DFT results

| compound | space group | system | theory | remark | result |
|---|---|---|---|---|---|
| B$_4$As$_3$S$_4$ | P312 | - | G0W0 with spin-orbit coupling | - | calculated band gap 2.3 eV |
| K$_2$Sr$_4$Ti$_5$O$_{14}$Cl$_2$ | Fmm2 | - | r²SCAN+rVV10 | - | volume 13 Å³/atom |
| Ag$_3$VSe$_4$ | P-43m | elements: metals | r²SCAN | - | energy of the cheapest swap of two unlike atoms 1.40 eV |
| Be$_4$Se$_3$S | Pmn2$_1$ | - | r²SCAN | - | volume 16 Å³/atom |
| Zn$_8$Se$_7$S | F-43m | - | r²SCAN | - | energy of formation -0.9 eV/atom |
| Bi$_3$Ga$_2$IrO$_9$ | P-1 | - | HSE06+D3 | - | calculated band gap 2.1 eV |
| TaV$_{13}$S$_{26}$ | P-3 | - | r²SCAN | - | volume 18 Å³/atom |
| MgHfN$_2$ | I4$_1$/amd | - | r²SCAN | - | calculated least direct gap 1.19 eV |
| RbNb5O13 | Immm | - | r²SCAN | - | density 4.17 g/cm³; energy above competing phases 20 meV/atom; cohesive energy 6.53 eV/atom |
| Mg$_{27}$Ni$_8$TcO$_{36}$ | P4/mmm | - | r²SCAN+U | the magnetic order is undecided | net moment 0.0 μB/atom |
| In$_8$AlAs$_9$ | I-4m2 | - | r²SCAN+rVV10 | - | energy of formation -0.4 eV/atom |
| Fe$_3$Ni$_2$Si$_3$ | P6$_3$/mcm | - | r²SCAN | - | largest atomic moment 2.30 μB; magnetisation 0.00 T; size of the spin polarisation at Fermi level 0.00 %; lead of parallel spins over the best other order -23 meV per magnetic atom |